Computed values

formula & case & theory & remark & Ge(attacked)–O(leaving) distance [Å] & r(Ge_attacked–Br_molecule) [Å] & Br(molecule)–H(transferred) distance [Å] & distance between the leaving-group oxygen and the transferring hydrogen [Å] \\
\hline
vitreous GeO2 & reaction Ge-O + HBr → Ge-Br + H-O of one molecule with one Ge-O bond, at one typical 1.75 Å bond of the attacked GeO4 unit, leaving O shared by 2 Ge with a bond angle of 135°, product-state values & r2SCAN+rVV10 & a learned potential made the glass; the attacked bond doesn't fully break & 2.17 & 2.34 & 3.84 & 0.98 \\